Calculations on a sheet of calcium lead bromide Ca2PbBr6 in C2/m, #12 (2L) with HSE06+D3 yield a computed smallest valence-to-conduction band gap at the same k-point of 4.543 eV.